DFT results

According to r2SCAN+rVV10, tetragonal tungsten disilicide has an adhesion energy per unit area on GaN(10−10) at the r²SCAN+rVV10 level of 2.93 J/m², an excess energy per unit area of the interface with GaN(10−10) (r²SCAN with rVV10 nonlocal correlation) of 2.13 J/m² and a wetting ratio W_ad/2γ with GaN(10−10) (r²SCAN+rVV10) of 0.49.

According to r2SCAN+rVV10, Zr4Zn2In5 [P2/m] has an adhesion energy per unit area on GaN(10−10) at the r²SCAN+rVV10 level of 2.30 J/m² and a wetting ratio W_ad/2γ with GaN(10−10) (r²SCAN+rVV10) of 0.73.

According to r2SCAN+rVV10, the hafnium zirconium nitride HfZr2N [No. 36] has an adhesion energy per unit area on GaN(10−10) at the r²SCAN+rVV10 level of 4.08 J/m², an excess energy per unit area of the interface with GaN(10−10) (r²SCAN with rVV10 nonlocal correlation) of 0.02 J/m² and a wetting ratio W_ad/2γ with GaN(10−10) (r²SCAN+rVV10) of 1.01.